Simulation summary

crystal & symmetry & theory & product of resistivity and electron mean free path along the least favourable axis [×10⁻¹⁶ Ω m²] \\
\hline
intermetallic IrGa$_{2}$Sn & Cmcm, No. 63 & r2SCAN & 23.0 \\